First-principles data

[PET-OMAD-S (machine-learned potential)] Y2GaTe (space group R-3m, No. 166): lowest zone-centre optic mode frequency (negative when imaginary) = 122.5 1/cm
[PBEsol] Ta2NbWC2 (space group P3m1, No. 156): lowest zone-centre optic mode frequency (negative when imaginary) = 75.89 1/cm
[PBEsol] SrRuRhSi2 (space group I-4m2, No. 119): lowest zone-centre optic mode frequency (negative when imaginary) = 138.2 1/cm
[PET-OMat-S (machine-learned potential)] PtPd4Ni4 (space group I4/mmm, No. 139): lowest zone-centre optic mode frequency (negative when imaginary) = 93.56 1/cm
[PBEsol] LaCo2Ga5 (space group Immm, No. 71): lowest zone-centre optic mode frequency (negative when imaginary) = 67.62 1/cm
[MACE-MPA-0 (machine-learned potential)] Sc3NO3 (space group P21/m): lowest zone-centre optic mode frequency (negative when imaginary) = 106.7 1/cm
[PBEsol] MgNi2Cu3 (space group R-3m): lowest zone-centre optic mode frequency (negative when imaginary) = 100.3 1/cm
[PET-OMat-S (machine-learned potential)] Ba2RhNi (space group R3m, No. 160): lowest zone-centre optic mode frequency (negative when imaginary) = 49.39 1/cm
[PET-MAD-S 1.6 (machine-learned potential)] Cu6Zn5Al (space group Cmmm, No. 65): lowest zone-centre optic mode frequency (negative when imaginary) = 18.62 1/cm
[PET-OMAD-S (machine-learned potential)] PtPd3Bi8 (space group R-3, No. 148): lowest zone-centre optic mode frequency (negative when imaginary) = 35.06 1/cm
[PET-OMAD-S+D3(BJ) (machine-learned potential)] InAl4P4As (space group R3m, No. 160): lowest zone-centre optic mode frequency (negative when imaginary) = 44.14 1/cm
[PBEsol] MgHg3SeTe3 (space group R3m, No. 160): lowest zone-centre optic mode frequency (negative when imaginary) = 16.50 1/cm
[PBEsol] Ti6IrCo (space group I4/mmm, No. 139): lowest zone-centre optic mode frequency (negative when imaginary) = 136.5 1/cm
[PBEsol] Fr2PoCl4Br2 (space group I4/mmm, No. 139): lowest zone-centre optic mode frequency (negative when imaginary) = 27.81 1/cm, ⟨ε∞⟩ = 3.564, zero-frequency electronic refractive index (directional average) = 1.888, birefringence n∥ − n⊥ relative to the optic axis = 0.076
[PET-OMat-S (machine-learned potential)] Zr6MoAg (space group C2/m): lowest zone-centre optic mode frequency (negative when imaginary) = 100.7 1/cm
[PET-MAD-S 1.6 (machine-learned potential)] Ti2RhS4 (space group C2/m, No. 12): lowest zone-centre optic mode frequency (negative when imaginary) = 132.8 1/cm